Crystal; Case; Functional; Remark; Co 2p3/2 chemical shift referenced to the substrate's own Co 2p3/2 line [eV]
bare (0001)-oriented cobalt surface; "surface Co atom (bonded to 9 Co, and to Cl and In of the adsorbate; 0.1 Å above the adsorbate-free surface's top heavy atom) beside reacted InCl3 (split into In (on Co) and 3 × Cl (on Co)), coverage 1.19 per nm²"; PBEsol ΔSCF on r2SCAN+rVV10 geometries; "its lab check passed, but had no case like this; other products may be lower; about the mean of a spin-split line"; -0.21